DFT (r2SCAN) predicts that an O atom (bonded to 1 In, 1 Ga and 2 Zn; 3.51 Å from the defect) at interstitial H (charge -1; as a hydroxyl; nearest metals Zn at 2.4 Å, Zn at 2.4 Å, Zn at 2.5 Å, Zn at 2.5 Å and Ga at 2.6 Å) in underdense amorphous InGaZnO4 of density 4.75 g/cm³ (remark: such values missed their lab check; a learned potential made the glass; it may ionize in a larger cell; metals trap two of the electrons, and in HSE06 such forms are almost never as stable as charge +1; the sign means little, as η is near 1) has a ¹⁷O quadrupole coupling C_Q (eQV_zz/h) of 3.31 MHz and an electric field gradient asymmetry parameter of 0.93. PBE0-D3(BJ)/SMD//B3LYP-D4 with 12 explicit outer waters gives the aqueous half-reaction [SnCl(H2O)5]³⁺ + 2 e⁻ ⇌ [SnCl(H2O)3]⁺ + 2 H2O (remark: the method's mean absolute error on like measurements is 0.19 V) an E⁰ vs. standard hydrogen electrode of 0.41 V. LC-ωPBE-D3(BJ)/SMD//B3LYP-D4 gives the aqueous cleavage of the Si-C bond of Si(OH)3-CH2SiH3 (a cluster model of SiC or SiCO) by F⁻ with NH4⁺ (3 further explicit waters, etchant at 1 mol/L, its parts already together, associative path) (remark: this method missed its lab check) a Gibbs free energy barrier at 25 °C (largest rise from the reactants or any preceding minimum) of 154.4 kJ mol⁻¹ and a decadic logarithm of the Eyring–Polanyi rate per bond in s⁻¹ at 25 °C with the pre-formed etchant complex at 1 mol dm⁻³ of -14.3. scalar-relativistic r2SCAN predicts that an isolated pair of neutral He and Mg atoms (lowest electronic state found, positive if the Mg end is positive) has a dipole moment with the atoms 3.25 Å apart of -0.31 D.